DFT results

According to r2SCAN+rVV10, a free-standing (101) slab of polar orthorhombic (Pca21) ZrO2 with 8 cation layers (c-axis polarization, 3 HCl added to each side of the slab, in-plane cell area 37 Å²) (remark: not checked against measurements; it may have no barrier to the lower form; only metastable) has a polar displacement in the film's middle as a share of the bulk's (along the bulk's direction) of 37 %, a polar displacement of the cations relative to the anions in the film's middle (in-plane magnitude) of 0.107 Å and a polar displacement of the cations relative to the anions in the film's middle (toward the positive face) of 0.047 Å.
At the LAK on r2SCAN geometries level, an H atom (of a hydroxyl; nearest O at 1.034 and 1.44 Å; its O has Ga at 1.86 Å (which has 4 O), In at 2.09 Å (6 O)) at interstitial H (charge +1; as a hydroxyl; nearest metals Ga at 2.5 Å, Ga at 2.5 Å, In at 2.6 Å, Ga at 2.7 Å and In at 3.1 Å) in amorphous In-Ga-Zn oxide (In:Ga:Zn = 2:2:1) (remark: such values missed their lab check, which had only other elements; a learned potential made the glass) shows a quadrupole coupling C_Q of ²H of 0.120 MHz and a field-gradient asymmetry η of 0.14.
According to r2SCAN+rVV10//rev-vdW-DF2, the reaction cyclo[C(CH2CH3)(SiH)CHCHCHCH]* → (EtCp)* + SiH* on Ni/Si-terminated NiSi(010) (axes b < a < c) (remark: not checked against measurements) has a reaction energy (each species adsorbed separately) of -0.43 eV.
According to DD-PBE0 on HSE06 geometries, interstitial N next to interstitial N in 4H-SiC (space group P63mc) (4H polytype, charge -1, spin 1/2, about C1 symmetry, nucleus: N with 1 C at 1.38 Å and 3 Si at 1.80 to 2.01 Å, part of the defect and with the most spin) (remark: this charge is never the stable one) has an isotropic ¹⁴N hyperfine coupling a of 11.2 MHz, an axial ¹⁴N hyperfine coupling b (A∥ = a + 2b) of 20.7 MHz, a quadrupole coupling eQVzz/h of ¹⁴N of -3.64 MHz and a net spin on the atom (in its Voronoi cell) of 0.352 electrons.
According to HSE06, the (212) twin grain boundary in monoclinic HfO2 (remark: from thin grains and few k-points, so it can be tenths of an eV off; the two grains' band edges are offset, which narrows the gap) has a computed band gap of 5.26 eV, a highest occupied level relative to the bulk valence band maximum of -0.07 eV and a lowest empty level relative to the bulk conduction band minimum of 0.06 eV.
According to r2SCAN + Landauer transport, the (111)-oriented CoSi2–O–CoSi2 sandwich with Si-terminated CaF2-structure leads and 8.2 interlayer atoms per nm² (written bottom/top, close-packed rows ∥, the two leads aligned with each other) (remark: this method missed its lab check on sharp joins of pure metals; an idealized interface; a lower structure may exist) has a specific resistance of 4.71 fΩ m², a mean electron reflection probability of 79.6 % and a Landauer conductance per area of 0.1689 ×10¹⁵ S/m².
At the RPBE-D3//r2SCAN+rVV10 level, HCHO adsorbate on non-crystalline SiO2 with an areal density of 4.1 OH groups per nm² (coverage 0.69 per nm², reacted: its O on 1 Si, its C on 1 O, inserted into a surface bond, and in the surface 1 Si-O bond opened) (remark: the same calculation in r2SCAN+rVV10 missed its lab check; one small patch, and a learned potential made the glass; the surface is metastable, as it has a lower form; other products may be lower) shows a reactive adsorption energy from the gas (negative if exothermic) of -1.33 eV.
At the DD-RSH-CAM level, H on O's site in ZrSiO4 (space group I41/amd) (remark: the carriers may be the host's own; this method missed its lab check on levels) shows a zero phonon line (hole capture at charge 0) of 6.45 eV, a relaxation energy (hole capture at charge 0) of 0.96 eV, a mean phonon energy (hole capture at charge 0) of 98 meV, a lower bound on the Huang Rhys factor (hole capture at charge 0) of 9.8, a classical barrier to nonradiative capture (hole capture at charge 0) of 7.85 eV and an emission peak if radiative (hole capture at charge 0) of 5.49 eV.
According to r2SCAN with semicore states, an O atom (bonded to 1 In, 1 Ga and 1 Zn at 1.87 to 2.09 Å) in underdense amorphous InGaZnO4 of density 5.53 g/cm³ (sample 1, generated by quenching, no defect introduced) (remark: such values missed their lab check; a learned potential made the glass) has a quadrupole coupling C_Q of ¹⁷O of 3.94 MHz.
At the RPBE//rev-vdW-DF2 level, dissociative splitting of B2(ads) to 2 B(ads) over Si-terminated NiSi2 (111) shows an activation barrier from the adsorbed reactant of 1.53 eV.
At the a collision-limit estimate on ωB97M-V//PBE0-D3(BJ) level, the gas-phase reaction HfH(OMe)3 → Hf(OMe)3 + H (remark: not checked against measurements) shows a log10 of an upper bound on the high-pressure rate constant in s⁻¹ (200 °C) of -19.1, a log10 of an upper bound on the high-pressure rate constant in s⁻¹ (300 °C) of -12.5 and a log10 of an upper bound on the high-pressure rate constant in s⁻¹ (400 °C) of -7.9.
At the HSE06 level, a platinum-on-zinc substitution in B4 zinc monoxide (charge +1, spin 1/2, about Cs symmetry, nucleus: Zn with 4 O at 1.96 to 1.97 Å, 3.51 Å from the atom with the most spin, mean of 2 alike) (remark: the isotropic part lacks core polarization) shows a principal ⁶⁷Zn hyperfine value (smallest in size) of -0.01 MHz, a principal ⁶⁷Zn hyperfine value (middle in size) of -1.55 MHz and a principal ⁶⁷Zn hyperfine value (largest in size) of -2.54 MHz.
At the HSE06 level, a Ga atom (bonded to 1 H at 1.55 Å, 1 O at 1.87 Å and 2 As at 2.43 to 2.44 Å; 0.6 Å into the GaAs from the interface) in a stack of HfO2 on Ga-terminated GaAs(001) (remark: one small model of the interface) shows an intrinsic-atomic-orbital (IAO) charge of Ga (ground state) of 0.43 e.
At the r2SCAN level, N on Si's site next to S on Si's site in diamond cubic Si (space group Fd-3m) (charge 0, C3v symmetry, local vibrational mode: the only one, 2-fold degenerate) shows an isotope shift of the harmonic wavenumber (¹⁵N in place of ¹⁴N at the defect's N) of -17.7 cm-1.
According to r2SCAN+rVV10, AlN (wurtzite), La content 16.7% of cation sites ((0001) film, biaxial strain ε = -3%, one Al40La8N48 quasirandom cell, no domain walls) (remark: not checked against measurements) has a piezoelectric constant e33 of 0.76 C/m², a piezoelectric constant e31 of -0.75 C/m², a piezoelectric constant e15 of -0.78 C/m² and a piezoelectric constant e31,f of a clamped film of -1.00 C/m².
At the r2SCAN level, an interstitial carbon atom in Rh (elemental rhodium) (space group Fm-3m, No. 225) (most favorable position, C 6-fold coordinated by Rh) shows a shortest C-Rh distance of 2.01 Å and a distance of C from the nearest ideal Rh site of 1.90 Å.